Simulation summary

Calculations on ordered CuInTe0.75Se0.25S in P1 with DFT (PBEsol) yield a theoretical density of 5.593 g/cm³, a mean nearest-neighbour distance of 2.389 angstrom, an a-axis lattice constant of 7.053 angstrom, a lattice parameter b of 7.059 angstrom, a length of lattice vector c of 8.219 angstrom and a Se–neighbour distance averaged over the 4 closest atoms of 2.553 angstrom.
Calculations on In3GaAl2As2P4 in Cm with HSE06 hybrid DFT yield a theoretical density of 4.331 g/cm³, a mean nearest-neighbour distance of 2.425 angstrom, an a-axis lattice constant of 13.46 angstrom, a lattice parameter b of 4.064 angstrom, a length of lattice vector c of 11.51 angstrom and a conventional unit cell angle β of 115.4 °.
Calculations on CdMgZnO3 in Cmc21 with DFT (PBEsol) yield a theoretical density of 5.289 g/cm³, a mean nearest-neighbour distance of 2.008 angstrom, an a-axis lattice constant of 3.366 angstrom, a lattice parameter b of 17.94 angstrom, a length of lattice vector c of 5.200 angstrom and a Zn–neighbour distance averaged over the 4 closest atoms of 1.986 angstrom.
Calculations on ordered CdSe0.125S0.375Te0.5 in Pm with DFT (PBEsol) yield a theoretical density of 5.532 g/cm³, a mean nearest-neighbour distance of 2.634 angstrom, an a-axis lattice constant of 7.568 angstrom, a lattice parameter b of 4.384 angstrom, a length of lattice vector c of 14.56 angstrom and a conventional unit cell angle β of 100.1 °.
With r2SCAN meta-GGA, we obtain for ordered SrPdSi1.5Ge1.5 in C2 a theoretical density of 5.858 g/cm³, a mean nearest-neighbour distance of 2.628 angstrom, an a-axis lattice constant of 6.231 angstrom, a lattice parameter b of 10.07 angstrom, a length of lattice vector c of 6.237 angstrom and a conventional unit cell angle β of 90.54 °.
With r2SCAN meta-GGA, we obtain for Lu2Sc4Zn5Si in C2/m a theoretical density of 6.415 g/cm³, a mean nearest-neighbour distance of 2.863 angstrom, an a-axis lattice constant of 14.33 angstrom, a lattice parameter b of 4.755 angstrom, a length of lattice vector c of 6.722 angstrom and a conventional unit cell angle β of 90.19 °.
Calculations on MoPd5Cu2 in Fmmm with r2SCAN meta-GGA yield a theoretical density of 11.15 g/cm³, a mean nearest-neighbour distance of 2.645 angstrom and a Cu–neighbour distance averaged over the 12 closest atoms of 2.680 angstrom.
With r2SCAN meta-GGA, we obtain for HfNbVMoO6 in R3 a theoretical density of 7.346 g/cm³, a mean nearest-neighbour distance of 2.074 angstrom, an a-axis lattice constant of 5.331 angstrom, a length of lattice vector c of 14.17 angstrom, a V–neighbour distance averaged over the 6 closest atoms of 2.098 angstrom and a Nb–neighbour distance averaged over the 6 closest atoms of 2.152 angstrom.